Simulation summary

Task: estimate the DFT-PBEsol result for Zr$_{4}$CN$_{3}$ [#12].
Answer: N(E) within ~0.4 eV of E$_{F}$ 0.288 states/eV per atom